* a single Mn adatom at a B step (with a triangular microfacet) of Os(0001): r2SCAN+rVV10 (remark: this method missed its lab check on metal adatoms) adsorption energy at the step's foot, from the free atom (negative if bound) -4.239 eV